When the (110) facet of FePt$_4$Pd [P4/mmm] (thickness t = 5.8 Å) is calculated with r²SCAN, the net moment is 0.74 μB per atom.
We ran BLYP on the (100) surface of FePd3 [I4/mmm] (7.7 Å film) and found that its net moment is 1.03 μB per atom.
We ran r²SCAN on InMnI$_3$ [C2/m] (remark: not the ground state) and found that its net moment is 1.00 μB per atom.
We ran LDA on a slab cut parallel to the (010) plane of Ca$_2$MnO$_4$ (dicalcium manganate) (around 14 Å in thickness, indices relative to the ordered structure's axes, outermost Ca exchanged for Mg) and found that its net moment is 0.43 μB per atom.
We ran OFR2 on TiFe$_3$Al$_2$ [P4/mmm] and found that its net moment is 0.23 μB per atom.
When the (11$\bar{2}$0) facet of MnMoP$_2$ [P6$_3$/mmc] (thickness t = 4.8 Å) is calculated with r²SCAN, the net moment is 0.84 μB per atom.
When the (0001) surface of CrAl3 [P63/mmc] (4.5 Å film) is calculated with TM, the net moment is 0.76 μB per atom.
We ran GGA-PBEsol on Ca$_2$LaFe$_3$O$_9$ [P$\bar{3}$m1] and found that its net moment is 0.63 μB per atom.
When the (10-10) surface of Sc2Co3Ga [P63/mmc] (12.9 Å film) is calculated with r2SCAN+rVV10, the net moment is 0.65 μB per atom.
When the (010) facet of Pd$_3$NiZn$_2$ [Cmmm] (thickness t = 19.0 Å) is calculated with HSE, the net moment is 0.18 μB per atom.
We ran r²SCAN on CoPt$_2$Cu$_2$ [R$\bar{3}$m] and found that its net moment is 0.47 μB per atom.
We ran GGA-PBEsol on CsTbS$_2$ [R$\bar{3}$m] and found that its net moment is 1.50 μB per atom.
When VGaO3 [Cmcm] is calculated with GGA-PBEsol (remark: not the ground state), the net moment is 0.40 μB per atom.
We ran r²SCAN on the (110) facet of CoAgCu$_4$ [P4mm] (thickness t = 7.3 Å) and found that its net moment is 0.30 μB per atom.
Measurements on SrRuO3 (orthorhombic perovskite, Pnma) find a saturation moment per atom of 0.28 μB. When cubic SRO [Pm$\bar{3}$m] is calculated with HISS, the net moment is 0.40 μB per atom.
We ran MVS on V$_2$Sn$_3$Te$_{10}$ [C2/m] and found that its net moment is 0.16 μB per atom.
When the (001) facet of PdNi$_4$ [C2/m] (thickness t = 5.3 Å) is calculated with GGA-PBEsol, the net moment is 0.65 μB per atom.
When TiWCo2Si4 [P2/m] is calculated with EV93, the net moment is 0.00 μB per atom.
We ran BEEF-vdW on the (001) facet of scheelite-type gadolinium vanadate (thickness t = 11.3 Å) and found that its net moment is 1.17 μB per atom.
When CoNiCu$_3$ [I4mm] is calculated with LDA, the net moment is 0.00 μB per atom.
When the (110) facet of FeCoNi$_4$ [Pmm2] (thickness t = 4.0 Å) is calculated with HISS, the net moment is 1.46 μB per atom.
We ran r²SCAN on the (10$\bar{1}$0) facet of V$_2$FePt$_6$ [P$\bar{6}$2m] (thickness t = 6.4 Å) (remark: not the ground state) and found that its net moment is 0.82 μB per atom.
We ran SCAN0 on NiPO₄ (nickel(III) phosphate) [I4₁md, #109] and found that its net moment is 0.17 μB per atom.
We ran HSE on the (001) facet of CmAs [Fm$\bar{3}$m] (thickness t = 8.7 Å) and found that its net moment is 3.50 μB per atom.